{"compound": "cubic Mn₂SiTa", "space_group": "#225", "system": "Ge-on-Si substitution, substitution level 1/8", "method": "PET-OMat-S (machine-learned potential)", "substitution energy [eV]": 0.75}